First-principles data

Al3PAs2 [C2], (100) surface, 17.8 Å film
functional: DFT (r2SCAN)
surface energy: 0.94 J/m2

Fe5Co3PtNi [P4mm], (110) surface, 3.8 Å film
functional: EAM (force field)
surface energy: 1.93 J/m2

Sb₆S₄Te₅ [Cm], 2D sheet, 1-layer slab
functional: r2SCAN+rVV10+SOC
calculated energy gap: 0.74 eV

IrPTe [Pbca], Sn substitutional on P, 1-in-8 replacement
functional: DFT (LDA)
remark: doubtful: it includes the strain energy of another functional's geometry
substitution energy: 1.64 eV

Ni3C [P6322], (11-20) surface, 4.5 Å film
functional: hybrid DFT (HSE06)
density of states within about 0.2 eV of the Fermi energy: 0.404 states/eV per atom

Pr2O2Te [I4/mmm]
functional: hybrid DFT (HSE06)
total magnetic moment per atom: 0.80 μB per atom

ZrHf₂SiC₄ (112̄0) surface [P3m1], slab thickness = 8.7 Å
functional: HSE12s
calculated smallest direct gap: 1.485 eV

paramontroseite VO₂, Pb substitutional on vanadium, 1-in-8 replacement
functional: DFT-PBEsol
density of states within about 0.4 eV of the Fermi energy: 0.471 states/eV per atom
spin polarization around the Fermi energy: 68.36 %
total magnetic moment per cell: 5 μ_B
maximum spin magnetic moment on a single atom: 0.824 μ_B